Simulation summary

- Rb2PbF4 [I4/mmm]: r2SCAN, of the electrons alone, at long wavelengths double refraction 0.041, refractive index n 1.550